Computed values

m-HfO2, barium-copper pair (Ba_Hf–Cu_i), energetically preferred configuration in each charge state / DFT-HSE06 (remark: the supercell may bias an open shell's anisotropy; not checked against measurements) / formation energy sensitivity to equibiaxial tensile strain in the (001) plane for the defect with charge 0, ∂E_form/∂ε: -501 meV/% / slope of defect formation energy vs. axial tensile strain, uniaxial stress in the [100] direction, q = 0: -241 meV/%
α-Al2O3 (R-3c), C on O's site next to Si on Al's site, in its lowest form at each charge / DFT-HSE06 (remark: the supercell may bias an open shell's anisotropy; not checked against measurements) / dE_f/dε_∥ ((001) biaxial strain, tension positive, charge state +1, EF = E_VBM): 39 meV/% / rate of change of the formation energy with uniaxial-stress tensile strain along [100], q = +1, Fermi energy at the valence band edge, lowest value over orientations: -9 meV/% / maximum strain derivative of the defect formation energy over orientations, uniaxial tension along [100], charge state +1, Fermi level at the VBM: 34 meV/%